Simulation summary

monoclinic HfO₂ (11-1) surface (#14) | r2SCAN | VBM depth below vacuum 6.8 eV
La₁₅Cu₁₆O₄₅(BO₃) (#8) | r2SCAN+U | atomic volume 12 Å3/atom
BeSiAs₂ (#33) | HSE06 with spin-orbit coupling | minimum direct gap minus fundamental gap from HSE06 with spin-orbit coupling 0.24 eV | SOC-induced band gap narrowing (HSE06) 0.11 eV
Sc₇Hf₁₂TiMo₄N₂₄ (#5) | r2SCAN | largest atomic magnetic moment 0.47 Bohr magnetons | magnetisation μ_0M 0.00 T | abs((N_↑ − N_↓)/(N_↑ + N_↓)) at E_F 0.00 % | energy gain of the FM state over the most stable alternative spin configuration -5 meV per magnetic atom
ordered AlAs₀.₂P₀.₈ (#36) | HSEsol | net spin moment 0.0 μB per atom
Ag₈Cd₃InCmSn₃Te₁₂S₄ (#6) | r2SCAN+rVV10 | shear modulus 12 GPa | Young's modulus E 33 GPa
HfV₄O₆ (#62) | r2SCAN+U | shear modulus 98 GPa | Young's modulus E 247 GPa
CaY₈Mn₇O₂₄ (#2) | r2SCAN+U | ΔE_f -3.1 eV atom⁻¹